Simulation summary

Within DFT-r2SCAN, an O vacancy near the interface of SiO2 on Si0.75Ge0.25(001) at the in-plane lattice constant of Si (0.3 Å inside the Si0.75Ge0.25 layer from interface no. 1, 2-fold Si coordination) (remark: one site in one model; shallow levels aren't counted) is found to have a charge state stable throughout the band gap of Si0.75Ge0.25 of 0.00 e.
a Si dangling bond (backed by two Ge and one O) with added NH2 near the interface of HfO2/SiO2 on Si0.75Ge0.25(001) strained to Si (0.4 Å into the Si0.75Ge0.25 from interface 4, the lower (001) face of Si0.75Ge0.25 against SiO2) was studied in DFT-r2SCAN (remark: one site in one model; shallow levels aren't counted; a lower structure may be missing), where its charge state stable throughout the band gap of Si0.75Ge0.25 equals 0.00 e.